Q: What does optB88-vdW//rev-vdW-DF2 give for TiF4* dissociation to TiF3* + F* over H-precovered (17.6 nm⁻²), Si-terminated C54-TiSi2(111) (A = 1.36 nm²) (remark: the same calculation in rev-vdW-DF2 missed its lab check on clean surfaces' barriers; the surface itself rearranges; the layer has a lower arrangement that the search missed; the layer rearranges into a higher form than its reference, and a lower one may exist; the search may have missed a lower arrangement of the layer; may include a further rebuilding of the surface)?
A: The activation barrier from the adsorbed reactant is 0.92 eV.

Q: What does HSE06 give for W on Hf's site next to a vacancy of Hf in monoclinic HfO2 (P21/c) (charge -1, spin 1/2, about C1 symmetry) (remark: this charge is never the stable one)?
A: The net spin on all the Hf atoms is -0.02 electrons, the net spin on all the O atoms is 1.02 electrons and the net spin on all the W atoms is 0.00 electrons.

Task: estimate the ωB97M-V//ωB97X-D3(BJ) result for gaseous WBr2I3.
Answer: ground-state spin multiplicity 2

Task: estimate the transition-state theory on HSE06-D3(BJ)//r2SCAN+rVV10 with a ωB97M-V cluster correction result for the reaction O-Zr(MeCp)2(OMe)* + NH3 → O-Zr(MeCp)2(NH2)* + MeOH (co-reactant's ligand exchange; following O-H* + Zr(MeCp)2Me(OMe) → O-Zr(MeCp)2(OMe)* + CH4; the grafted Zr is bonded to one O of the surface) on α-cristobalite SiO2(101) with 4.9 single silanols per nm² (1.63 nm² cell) (remark: r2SCAN+rVV10 missed its lab check on barriers; the products lie above the transition state).
Answer: log10 of the rate constant of crossing the barrier in s⁻¹ (from the adsorbed state, 300 °C) 7.7 and log10 of the rate constant of crossing the barrier in s⁻¹ (from the adsorbed state, 400 °C) 8.4

Q: What does r2SCAN+rVV10//rev-vdW-DF2 give for MoH2Cp2 adsorbed on Mo(110) precovered with 11.4 O per nm² (A = 1.75 nm²) (remark: the same calculation in rev-vdW-DF2 missed its lab check on clean surfaces; an adsorbate's ring lies on the surface, and has nearly left its metal; an adsorbed state may be short-lived; it may split as it lands; the layer has a lower arrangement that the search missed)?
A: The change in adsorption energy from the clean surface (positive if weaker) is 2.34 eV.

Q: What does rev-vdW-DF2//r2SCAN+rVV10 give for the etch step (*Si)2(*SiH)SiH + H(g) → (*Si)2SiH2 + *SiH (H• breaking the Si-Si dimer bond; doped with P; P in place of a subsurface Si, two bonds from the site) on Si(100)-(2×1), with one H on each dimer atom (1.18 nm² cell) (remark: not checked against measurements; a state is metallic, and so sensitive to the k-mesh)?
A: The reaction energy (from the separated reactants to the product, at the best site found) is -2.08 eV.

Q: What does HSE06 on r2SCAN geometries give for an O atom (bonded to 3 Ga at 1.85 to 1.87 Å) in amorphous In-Ga oxide (In:Ga = 1:5) (defect-free, quenched sample 4) (remark: such values missed their lab check; a learned potential made the glass)?
A: The quadrupole coupling C_Q of ¹⁷O is 5.21 MHz.

Q: What does PBEsol (partly with r2SCAN force constants) + T-matrix give for substitutional barium on the gallium site in alpha-gallium mononitride (defect charge of -1) (remark: not checked against measurements; the defect's scattering is probably a little low; a charged defect's resonance can depend on the cell's size; from a small supercell, whose images affect the defect strongly)?
A: The lowest resonant phonon-scattering frequency (sharp or broad, from the scattering phase shifts) is 2.2 THz.

Task: estimate the r2SCAN+rVV10 result for the reaction O-H* + (O)2Ti(OiPr)2* → (O)3Ti(OiPr)* + iPrOH (later ligand exchange; following O-H* + Ti(OiPr)4 → O-Ti(OiPr)3* + iPrOH and then O-H* + O-Ti(OiPr)3* → (O)2Ti(OiPr)2* + iPrOH; the grafted Ti is bonded to two O and one OH of the surface) on hydroxylated α-Al2O3(0001) with 15.3 bridging OH per nm² (simulation cell of area 1.37 nm²).
Answer: highest occupied level of the slab (before the step, relative to vacuum) -5.80 eV, lowest unoccupied level of the slab (before the step, relative to vacuum) -1.58 eV and change in the cell's outward dipole (at the transition state, from the surface before the step) 0.19 e Å

Task: estimate the rev-vdW-DF2 result for the reaction Ir(EtCp)(chd)* → Ir(EtCp)* + chd* on Ir(211) precovered with 7.7 CO per nm² (1.82 nm² cell, chd: 1,3-cyclohexadiene) (remark: the barrier may be far too high, as the path may not begin at the reactant's lowest pose; the saddle has no imaginary mode on a rigid slab).
Answer: Ir-C distance in the transition state (breaking bond) 2.58 Å, net Bader charge on the adsorbate in the transition state 0.31 e and zero-point correction to the forward barrier -0.10 eV

Task: estimate the G0W0@ωB97X-D3(BJ)//ωB97X-D3(BJ) result for gaseous CH2FCH=CH2 (name: 3-fluoropropene).
Answer: binding energy of occupied level 1 (counted from the highest, with levels of like energy grouped) 10.3 eV, binding energy of occupied level 2 (counted from the highest, with levels of like energy grouped) 12.8 eV, binding energy of occupied level 3 (counted from the highest, with levels of like energy grouped) 13.5 eV, binding energy of occupied level 4 (counted from the highest, with levels of like energy grouped) 14.0 eV, binding energy of occupied level 5 (counted from the highest, with levels of like energy grouped) 15.2 eV and binding energy of occupied level 6 (counted from the highest, with levels of like energy grouped) 16.8 eV

Q: What does HSE06 on r2SCAN geometries give for a Ga atom (bonded to 4 O; 3.22 Å from the defect) at interstitial H (charge -1; as H on metal; nearest metals Ga at 1.6 Å, Ga at 2.3 Å, Ga at 3.0 Å, Ga at 3.1 Å and Ga at 3.2 Å) in Ga2O3 in the amorphous phase (remark: such values missed their lab check; a learned potential made the glass; usually not the lowest form at this charge)?
A: The quadrupole coupling C_Q of ⁷¹Ga is -18.9 MHz.